When rhombohedral Pb5Hg2S4Se3 (space group R3m, No. 160) is calculated with PBEsol, the hole mass (harmonic mean over directions) is 0.392 m_e.
When ScIr2In (space group Fm-3m) is calculated with LDA, the density of states within about 0.2 eV of the Fermi level is 0.181 states/eV per atom, the mean Fermi velocity is 4.399 10⁵ m/s, the elastic constant C44 is 120.9 GPa, the Poisson's ratio (Hill average) is 0.347, the longitudinal speed of sound in a polycrystal is 4.649 km/s and the transverse speed of sound in a polycrystal is 2.247 km/s.
When monoclinic CrCoNi3 intermetallic (space group Cm, No. 8) is calculated with r²SCAN, the mean distance from Co to its 12 nearest neighbours is 2.492 Å and the mean distance from Ni to its 12 nearest neighbours is 2.490 Å.
When monoclinic Zn4SSeTe2 (space group Cm, No. 8) (uniaxial [010] strain of -1.5%) is calculated with Stillinger-Weber (force field), the lowest optical phonon at the zone centre (negative if imaginary) is 78.35 cm⁻¹.
When monoclinic Ba3MoO6 (barium molybdenum oxide) (space group C2/m, No. 12) is calculated with PBEsol, the formation energy is -2.7 eV/atom.
When orthorhombic CrIrTe (chromium iridium telluride) (space group Cmcm, No. 63) is calculated with PBEsol (remark: doubtful: it includes the strain energy of another functional's geometry), the formation energy is -0.2 eV/atom.
We ran r²SCAN on tetragonal AlB2As3 (space group I-4m2, No. 119) (external pressure of 5 GPa) and found that its change in volume is -4.061 %.
When Ba2Nb2O7 (space group C2/m) (-1.5% uniaxial strain along [010]) is calculated with MACE-MPA-0 (machine-learned potential), the energy relative to the unstrained cell is 0.502 meV/atom and the uniaxial stress, positive in tension is -0.490 GPa.
When monoclinic Fr2Ga2Bi2O (francium gallium bismuth oxide) (space group C2/m, No. 12) is calculated with r2SCAN+D3(BJ) (remark: doubtful: the gap is so narrow that the bands may be inverted), the mean electron effective mass is 0.18 m_e.
When tetragonal ZrTi2MoGe2 (zirconium titanium molybdenum germanide) (space group P4mm, No. 99) is calculated with PBEsol, the elastic constant C33 is 308.4 GPa, the elastic constant C44 is 74.08 GPa, the Drude plasma energy (mean over directions) is 3.677 eV, the Drude plasma energy (in the basal plane) is 4.142 eV, the Drude plasma energy (along c) is 2.499 eV and the resistivity times mean free path, ρλ (mean over directions) is 13.70 10⁻¹⁶ Ω m².
We ran rVV10 on graphite (C) (space group P63/mmc, No. 194) and found that its lowest optical phonon at the zone centre (negative if imaginary) is 44.86 cm⁻¹.
We ran r²SCAN on Ti2VSi2Ge (space group Cmmm) and found that its lattice constant a is 3.549 Å, its lattice constant b is 4.313 Å, its lattice constant c is 11.21 Å, its density is 5.333 g/cm³ and its mean distance to the nearest neighbour is 2.549 Å.
We ran PET-OMat-S (machine-learned potential) on MgScCo4 (space group F-43m) and found that its volume is 13 Å³/atom.
We ran LDA on tetragonal BaZn2GeAl (space group I4mm, No. 107) and found that its density of states within about 0.2 eV of the Fermi level is 0.322 states/eV per atom.
When trigonal PtSn2S4Se2 (space group P3m1, No. 156) is calculated with DD-r2SCANH, the calculated smallest direct gap is 2.154 eV.
We ran PBEsol on cubic NaCaAs (sodium calcium arsenide) (space group F-43m, No. 216) and found that its calculated smallest direct gap is 1.706 eV.